Computed values

WC run on TiRhCu2 (I4/mmm), (100) surface, 7.1 Å film finished: surface energy γ = 2.51 J/m2